DFT results

dipotassium tetrabromopalladate (P4/mmm) by r²SCAN => formation energy -1.35 eV per atom [experiment: formation enthalpy = -908.8 kJ/mol]
Ru3P2 (P-3m1) by r²SCAN => formation energy -0.55 eV per atom
Li2MgPH (P4/mbm) by r²SCAN+rVV10 => formation energy -0.64 eV per atom
cubic gallium monoarsenide by r²SCAN => formation energy -0.45 eV per atom [experiment: formation enthalpy = -71 kJ/mol (298 K)]